First-principles data

compound & case & theory & remark & result \\
\hline
bare monoclinic-phase HfO₂ (001) substrate & N atom (bonded to 3 H, and to Hf of the surface; donating an H bond to O) of intact adsorbed NH3, adsorbed at an areal density of 0.95/nm² & r2SCAN ΔSCF on r2SCAN+rVV10 geometries & its lab check passed, but had no case like this; the surface is metastable, as it has a lower form & BE(N 1s) relative to E_vac of the surface prior to adsorption (single-line experimental calibration) 406.02 eV \\
β-Si₃N₄(0001) surface with 6.0 NH₂ and 6.0 NH groups per nm² & surface N atom (bonded to H and Si, and to Si of the adsorbate; donating an H bond to N; level with the adsorbate-free surface's top heavy atom) beside the adsorbed product of the step N-H* + SiI4 → N-SiI3* + HI, adsorbed at an areal density of 0.67/nm² & r2SCAN ΔSCF on r2SCAN+rVV10 geometries & its lab check passed, but had no case like this; the product may have lower forms & BE(N 1s) relative to E_vac of the surface prior to adsorption (single-line experimental calibration) 401.63 eV; nitrogen 1s core-electron binding energy shift (ΔCEBE) from the same level in the substrate 1.21 eV; initial-state N 1s chemical shift referenced to the substrate signal 1.12 eV; final-state component of the N 1s CLS (referenced to the substrate line) 0.09 eV \\